We ran transition-state theory on rev-vdW-DF2//r2SCAN+rVV10 on the reaction O-H* + Ru(EtCp)2 → O-Ru(EtCp)* + EtCpH (Ru(EtCp)2 = bis(ethylcyclopentadienyl)ruthenium) on amorphous InGaZnO$_4$ surface bearing 6.9 OH groups per nm² (1.16 nm² periodic slab, gas held at 10 Pa) (remark: this method missed its lab check on sticking probabilities; crowded by its periodic images; one patch of a glass that a learned potential made; the slab has a lower form) and found that its log10 of the net rate per site in s⁻¹, ignoring competing reactions (150 °C) is -16.2, its log10 of the net rate per site in s⁻¹, ignoring competing reactions (250 °C) is -12.3, its log10 of the net rate per site in s⁻¹, ignoring competing reactions (350 °C) is -9.6 and its log10 of the net rate per site in s⁻¹, ignoring competing reactions (450 °C) is -7.7.

We ran transition-state theory on rev-vdW-DF2//r2SCAN+rVV10 on the reaction O-H* + MoCl5 → O-MoCl4* + HCl at a full inhibitor layer of butanethiol (bound by BuSH + OH* → C4H9S* + H2O; 3.0 per nm²) on hydroxylated monoclinic ZrO$_2$ ($\bar{1}$11) surface with a bridging OH density of 4.5 nm⁻² (1.33 nm² periodic slab, gas held at 10 Pa) (remark: not checked against measurements; from a constrained structure, not a true saddle; with estimated vibrations) and found that its log10 of the net rate per site in s⁻¹, ignoring competing reactions (250 °C) is -3.5, its log10 of the net rate per site in s⁻¹, ignoring competing reactions (400 °C) is 0.3 and its log10 of the net rate per site in s⁻¹, ignoring competing reactions (550 °C) is 1.1.

We ran transition-state theory on r2SCAN+rVV10 on the reaction [C2H3O2]* + Hf(NMe2)4 → NMe2* + [C2H3O2]Hf(NMe2)3* (Hf(NMe2)4 = tetrakis(dimethylamido)hafnium) at a full inhibitor layer of acetic acid (bound by AcOH + OH* → C2H3O2* + H2O; 4.1 per nm²), less one molecule per cell, on amorphous MoO3 with 4.1 OH per nm² (a model of molybdenum's native oxide) (1.46 nm² cell, gas at 10 Pa) (remark: not checked against measurements; a structure isn't fully relaxed; from a constrained structure, not a true saddle; its electronic state is in doubt; one patch of a glass that a learned potential made; the product can fall back, so it assumes a further step that takes 1 s; the reference layer relaxed to a lower form; with estimated vibrations) and found that its log10 of the net rate per site in s⁻¹, ignoring competing reactions (150 °C) is 0.3, its log10 of the net rate per site in s⁻¹, ignoring competing reactions (250 °C) is 0.0 and its log10 of the net rate per site in s⁻¹, ignoring competing reactions (350 °C) is -2.3.

We ran transition-state theory on HSE06-D3(BJ)//r2SCAN+rVV10 on the reaction [C5H13O2Si]* + Ru(tmm)(CO)3 → [C5H13O2Si]Ru(tmm)(CO)2* + CO (Ru(tmm)(CO)3 = tricarbonyl(trimethylenemethane)ruthenium) at a full inhibitor layer of trimethoxy(propyl)silane (bound by Si(nPr)(OMe)3 + H* → SiC5H13O2* + CH4O; 1.6 per nm²) on amorphous Ta$_2$O$_5$ surface bearing 4.7 OH groups per nm² (1.27 nm² periodic slab, gas held at 10 Pa) (remark: not checked against measurements; an unconfirmed saddle; one patch of a glass that a learned potential made; the slab has a lower form; with estimated vibrations) and found that its log10 of the net rate per site in s⁻¹, ignoring competing reactions (150 °C) is -15.8, its log10 of the net rate per site in s⁻¹, ignoring competing reactions (250 °C) is -12.8 and its log10 of the net rate per site in s⁻¹, ignoring competing reactions (350 °C) is -10.8.

When the reaction [C2H5O]* + HfCl4 → Cl* + [C2H5O]HfCl3 at a full inhibitor layer of ethanol (bound by EtOH + OH* → C2H5O* + H2O; 5.4 per nm²), less one molecule per cell, on amorphous Al2O3 with 7.2 OH per nm² (1.11 nm² cell, gas at 10 Pa) is calculated with transition-state theory on r2SCAN+rVV10 (remark: not checked against measurements; from a constrained structure, not a true saddle; one patch of a glass that a learned potential made; the products lie above the transition state; the slab has a lower form; with estimated vibrations), the log10 of the net rate per site in s⁻¹, ignoring competing reactions (150 °C) is -0.5, the log10 of the net rate per site in s⁻¹, ignoring competing reactions (250 °C) is 2.4 and the log10 of the net rate per site in s⁻¹, ignoring competing reactions (350 °C) is 2.5.

When the reaction Ru(EtCp)2 → Ru(EtCp)* + EtCp* (Ru(EtCp)2 = bis(ethylcyclopentadienyl)ruthenium) at a full inhibitor layer of benzotriazole (bound by benzotriazole → C6H4N3* + ½ H2; 4.7 per nm²) on Cu (111), bare (1.48 nm² periodic slab, gas held at 10 Pa) is calculated with transition-state theory on rev-vdW-DF2//r2SCAN+rVV10 (remark: not checked against measurements; a surface atom is drawn up, over an unknown barrier; from a constrained structure, not a true saddle; the final products' energy is unknown; with estimated vibrations), the log10 of the net rate per site in s⁻¹, ignoring competing reactions (150 °C) is -45.4, the log10 of the net rate per site in s⁻¹, ignoring competing reactions (250 °C) is -36.8 and the log10 of the net rate per site in s⁻¹, ignoring competing reactions (350 °C) is -31.0.

We ran transition-state theory on optB88-vdW//r2SCAN+rVV10 on the reaction O-H* + MoF6 → O-MoF5* + HF at a full inhibitor layer of butylphosphonic acid (bound by BuPO3H2 + OH* → PC4H10O3* + H2O; 3.4 per nm²) on amorphous SiO$_2$ surface bearing 4.1 OH groups per nm² (1.45 nm² periodic slab, gas held at 10 Pa) (remark: not checked against measurements; one patch of a glass that a learned potential made; the slab has a lower form; with estimated vibrations) and found that its log10 of the net rate per site in s⁻¹, ignoring competing reactions (250 °C) is -18.1, its log10 of the net rate per site in s⁻¹, ignoring competing reactions (400 °C) is -13.8 and its log10 of the net rate per site in s⁻¹, ignoring competing reactions (550 °C) is -11.1.

When the reaction HfCpCl3 → C5H4Cl3Hf* + H* (by C-H scission; HfCpCl3 = trichloro(cyclopentadienyl)hafnium) at a full inhibitor layer of acetic acid (bound by AcOH → C2H3O2* + ½ H2; 7.6 per nm²) on Ru (0001), bare (1.57 nm² periodic slab, gas held at 10 Pa) is calculated with transition-state theory on rev-vdW-DF2//r2SCAN+rVV10 (remark: not checked against measurements; a surface atom is drawn up, over an unknown barrier; from a constrained structure, not a true saddle; the final products' energy is unknown; the inhibitors move aside, over an unknown barrier; with estimated vibrations), the log10 of the net rate per site in s⁻¹, ignoring competing reactions (150 °C) is -75.4, the log10 of the net rate per site in s⁻¹, ignoring competing reactions (250 °C) is -61.4 and the log10 of the net rate per site in s⁻¹, ignoring competing reactions (350 °C) is -51.8.

When the reaction Hf(OiPr)4 → Hf(OiPr)3* + OiPr* (Hf(OiPr)4 = tetraisopropoxohafnium) at a full inhibitor layer of butanethiol (bound by BuSH → C4H9* + S* + ½ H2; 2.7 per nm²), less one molecule per cell, on W (110), bare (1.48 nm² periodic slab, gas held at 10 Pa) is calculated with transition-state theory on optB88-vdW//r2SCAN+rVV10 (remark: not checked against measurements; a higher saddle may lie on the way; an unconfirmed saddle; the inhibitors move aside, over an unknown barrier; the product can fall back, so it assumes a further step that takes 1 s; with estimated vibrations), the log10 of the net rate per site in s⁻¹, ignoring competing reactions (150 °C) is -8.7, the log10 of the net rate per site in s⁻¹, ignoring competing reactions (250 °C) is -7.0 and the log10 of the net rate per site in s⁻¹, ignoring competing reactions (350 °C) is -6.4.

We ran transition-state theory on rev-vdW-DF2//r2SCAN+rVV10 on the reaction Mo(CO)5* + H2 → Mo(CO)5(H2) (which leaves the surface) on β-Si3N4(0001) with 6.0 OH and 6.0 NH per nm², carrying the product of Mo(CO)6 → Mo(CO)5* + CO (1.50 nm² periodic slab, gas held at 10 Pa) (remark: not checked against measurements; the saddle may be that of another motion; the slab has a lower form) and found that its log10 of the net rate per site in s⁻¹, ignoring competing reactions (150 °C) is -2.7, its log10 of the net rate per site in s⁻¹, ignoring competing reactions (250 °C) is -1.3, its log10 of the net rate per site in s⁻¹, ignoring competing reactions (350 °C) is -0.4 and its log10 of the net rate per site in s⁻¹, ignoring competing reactions (450 °C) is 0.4.

When the reaction [C6H6N]* + HfCl4 → Cl* + [C6H6N]HfCl3 at a full inhibitor layer of aniline (bound by aniline → C6H6N* + ½ H2; 4.3 per nm²) on bare (110) face of NiAl (0.92 nm² periodic slab, gas held at 10 Pa) is calculated with transition-state theory on r2SCAN+rVV10 (remark: not checked against measurements; a lower path may exist; from a constrained structure, not a true saddle; with estimated vibrations), the log10 of the net rate per site in s⁻¹, ignoring competing reactions (150 °C) is -18.9, the log10 of the net rate per site in s⁻¹, ignoring competing reactions (250 °C) is -15.3 and the log10 of the net rate per site in s⁻¹, ignoring competing reactions (350 °C) is -12.9.

When the reaction C2H3O2* + H2 → AcOH + H* at a full inhibitor layer of acetic acid (bound by AcOH + OH* → C2H3O2* + H2O; 6.7 per nm²) on amorphous HfO2 with 6.7 OH per nm² (1.19 nm² cell, gas at 10 Pa) is calculated with transition-state theory on r2SCAN+rVV10 (remark: this method missed its lab check on layers' densities and losses; an approximate top, which may be no true saddle; an unconfirmed saddle; one patch of a glass that a learned potential made; the loss may only thin the layer; with estimated vibrations), the log10 of the net rate per site in s⁻¹, ignoring competing reactions (150 °C) is -23.0, the log10 of the net rate per site in s⁻¹, ignoring competing reactions (250 °C) is -17.1, the log10 of the net rate per site in s⁻¹, ignoring competing reactions (350 °C) is -13.3 and the log10 of the net rate per site in s⁻¹, ignoring competing reactions (450 °C) is -10.7.

When the reaction Hf(MeCp)2Me(OMe) → Hf(MeCp)2(OMe)* + Me* (Hf(MeCp)2Me(OMe) = methoxo(methyl)bis(methylcyclopentadienyl)hafnium) on amorphous TiO$_2$ surface bearing 4.1 OH groups per nm² (1.46 nm² periodic slab, gas held at 10 Pa) is calculated with transition-state theory on rev-vdW-DF2//r2SCAN+rVV10 (remark: this method missed its lab check on sticking probabilities; a lower path may exist; one patch of a glass that a learned potential made; the product can fall back, so it assumes a further step that takes 1 s; the saddle covers only part of the step; with estimated vibrations), the log10 of the net rate per site in s⁻¹, ignoring competing reactions (150 °C) is -4.3, the log10 of the net rate per site in s⁻¹, ignoring competing reactions (250 °C) is -7.0, the log10 of the net rate per site in s⁻¹, ignoring competing reactions (350 °C) is -8.7 and the log10 of the net rate per site in s⁻¹, ignoring competing reactions (450 °C) is -10.0.

We ran transition-state theory on HSE06-D3(BJ)//r2SCAN+rVV10 on the reaction MoO2Cl2 → MoOCl* + O* + Cl* (in which further bonds part too, opening one of the surface's Si-Si bonds, with one of its O inserted into a bond of the surface) on dimerized Si(100)-(2×1) surface saturated with one Cl atom per dimer atom (1.18 nm² periodic slab, gas held at 10 Pa) (remark: r2SCAN+rVV10 missed its lab check on sticking probabilities; a lower path may exist; a structure isn't fully relaxed; its electronic state is in doubt; other bonds change too; the product can fall back, so it assumes a further step that takes 1 s; the saddle may be that of another motion; with estimated vibrations) and found that its log10 of the net rate per site in s⁻¹, ignoring competing reactions (150 °C) is -21.3, its log10 of the net rate per site in s⁻¹, ignoring competing reactions (250 °C) is -19.9, its log10 of the net rate per site in s⁻¹, ignoring competing reactions (350 °C) is -19.0 and its log10 of the net rate per site in s⁻¹, ignoring competing reactions (450 °C) is -18.3.

We ran transition-state theory on optB88-vdW//r2SCAN+rVV10 on the reaction Hf(NMe2)4 → HfC8H24N4(H2)* (in which the surface's O-H bond parts, with what it took from the surface in brackets; Hf(NMe2)4 = tetrakis(dimethylamido)hafnium) at a full inhibitor layer of (dimethylamino)trimethylsilane (bound by SiMe3(NMe2) + H* → SiC3H9* + C2H7N; 2.7 per nm²) on W native oxide, modeled as a-WO$_3$ with 4.1 OH/nm² (1.46 nm² periodic slab, gas held at 10 Pa) (remark: not checked against measurements; a higher saddle may lie on the way; from a constrained structure, not a true saddle; one patch of a glass that a learned potential made; the product can fall back, so it assumes a further step that takes 1 s; with estimated vibrations) and found that its log10 of the net rate per site in s⁻¹, ignoring competing reactions (150 °C) is -35.8, its log10 of the net rate per site in s⁻¹, ignoring competing reactions (250 °C) is -32.6 and its log10 of the net rate per site in s⁻¹, ignoring competing reactions (350 °C) is -30.3.

When the reaction O-H* + Hf(NMe2)4 → O-Hf(NMe2)3* + HNMe2 (Hf(NMe2)4 = tetrakis(dimethylamido)hafnium) at a full inhibitor layer of acetylacetone (enol) (bound by Hacac + OH* → C5H7O2* + H2O; 2.8 per nm²) on Cu2O(100) with 5.6 bridging OH per nm² (a model of copper's native oxide) (1.43 nm² cell, gas at 10 Pa) is calculated with transition-state theory on r2SCAN+rVV10 (remark: not checked against measurements; with estimated vibrations), the log10 of the net rate per site in s⁻¹, ignoring competing reactions (150 °C) is -23.7, the log10 of the net rate per site in s⁻¹, ignoring competing reactions (250 °C) is -20.2 and the log10 of the net rate per site in s⁻¹, ignoring competing reactions (350 °C) is -17.8.

We ran transition-state theory on optB88-vdW//r2SCAN+rVV10 on the reaction MoO2Cl2 → MoO2Cl* + Cl* at a full inhibitor layer of butyl(dimethylamino)dimethylsilane (bound by SiMe2(nBu)(NMe2) → SiC8H20N* + ½ H2; 2.0 per nm²), less one molecule per cell, on Mo (110), bare (1.54 nm² periodic slab, gas held at 10 Pa) (remark: not checked against measurements; an upper limit; with estimated vibrations) and found that its log10 of the net rate per site in s⁻¹, ignoring competing reactions (250 °C) is 4.2, its log10 of the net rate per site in s⁻¹, ignoring competing reactions (400 °C) is 4.2 and its log10 of the net rate per site in s⁻¹, ignoring competing reactions (550 °C) is 4.1.